Crystal, Symmetry, Case, Theory, Remark, Result
YAlO₃(112̄0) surface, "R3̄c, #167", 5.3 Å film, r²SCAN, -, E_vac − E_VBM 6.57 eV
HfTi₄N₅(001) surface, "I4/m, #87", 6.5 Å film, r²SCAN, -, work function φ 2.70 eV
Na₃I₂Br, "P6̄m2, #187", -, r²SCAN+D4, doubtful: it includes the strain energy of another functional's geometry, formation enthalpy -1.70 eV/atom
GaAlO₃(112̄0) surface, "R3̄, #148", 9.8 Å film, PBE, doubtful: it includes the strain energy of another functional's geometry, surface energy per unit area 1.72 J/m^2
Ga₂TeSe, "R3m, #160", "Bi substituting for Se (Bi_Se), under -1.2% of biaxial strain in the (0001) plane (on the ordered crystal's own axes), 1 in 7", rev-vdW-DF2, -, lattice parameter along the a axis 3.913 Å; unit cell dimension c 24.64 Å; ⟨d⟩ from the doped site to its 3 NNs 2.710 Å; atomic volume change ΔΩ/Ω_0 -0.699 %
In3AlGa2P3As3, P31m, "(10-10) surface, 6.2 Å film", r²SCAN, doubtful: it includes the strain energy of another functional's geometry, surface energy per unit area 0.59 J/m^2
NiAs-type TiAs(112̄0) surface, -, 9.0 Å film, LDA, -, density of electronic states g(E) within roughly 0.4 eV on either side of the Fermi level 0.807 states/eV per atom
benitoite (BaTiSi₃O₉), -, "neutral interstitial Li (Liᵢ), 28-atom cell", PBEsol, -, calculated largest gap near E_F 3.594 eV; calculated energy separation between the highest filled and lowest empty states 0.000 eV
LiAuF₆, "R3̄, #148", "Cd substituting for Au (Cd_Au), 1 in 4", HSE06, -, calculated largest gap near E_F 2.016 eV; calculated energy separation between the highest filled and lowest empty states 0.590 eV; total magnetization of the cell 3 μ_B; maximum local spin moment 0.411 μ_B
Ga₂AlP₃(100) surface, "Imm2, #44", 3.9 Å film, PBE, -, conduction band minimum below the vacuum level 3.63 eV
antiperovskite La₃InC, -, "neutral vacant C site (Va_C), 40-atom cell", PBEsol, -, density of electronic states g(E) within roughly 0.4 eV on either side of the Fermi level 0.773 states/eV per atom
In₂PSb(112̄0) surface, "R3m, #160", 4.4 Å film, PBE, -, E_vac − E_VBM 5.08 eV
HfZrTiS6, R3, -, rev-vdW-DF2, -, CBM effective mass 0.65 m₀
ZrPtS₂Se₂, -, "I substituting for S (I_S) (next to 1 Pt and 2 Zr) in a sheet, 12.5% I", LDA, "doubtful: the moment doesn't fit the electron count, so bands are partly filled on this k-mesh", calculated largest gap near E_F 0.427 eV; calculated energy separation between the highest filled and lowest empty states 0.000 eV
GaAlN₂(112̄0) surface, "R3̄m, #166", 8.8 Å film, PBE+D3(BJ), -, conduction band minimum below the vacuum level 4.19 eV
tetragonal BaO₂(001) surface, "I4/mmm, #139", 10.3 Å film, HSE06@PBE, -, calculated E_g (direct) 4.054 eV
tetradymite-type Bi₂Te₂Se, -, "sheet, 2 layers", PBE+D3(BJ), -, E_vac − E_VBM 5.08 eV
Mg₃HgSTe₃(112̄0) surface, "P3m1, #156", 6.7 Å film, PBEsol, -, ⟨d_NN⟩ 2.617 Å; slab thickness between the outermost nuclei 5.107 Å; minimum distance between any two atoms 2.360 Å
TiIrSi₂(010) surface, "P2₁/m, #11", 8.0 Å film, PBE, doubtful: it includes the strain energy of another functional's geometry, surface energy per unit area 1.35 J/m^2
Sc₂GaAlO₆, "R3, #146", "Sn substituting for Ga (Sn_Ga), 1 in 4", PBE, -, substitution energy 2.47 eV
B₄NP₃, "Pmm2, #25", "neutral B interstitial (Bᵢ), 32-atom cell", PBE, -, calculated largest gap near E_F 0.705 eV; calculated energy separation between the highest filled and lowest empty states 0.000 eV
Ti₂NbAl₃, "P3̄m1, #164", -, PBEsol, -, V/N 16.1 Å^3/atom
orthorhombic BaCl₂(010) surface, "Pnma, #62", 4.7 Å film, HSE06@PBE, -, calculated electronic band gap 7.09 eV
TiBi₂AlO₆, "R3̄, #148", -, LDA, -, density of electronic states g(E) within roughly 0.2 eV on either side of the Fermi level 0.311 states/eV per atom